Calculated properties

trigonal ZrNb4VN6 in P3m1, no. 156 (P = 4 GPa) was studied in DFT (PBEsol), where its volume equals 10.2 Å³/atom.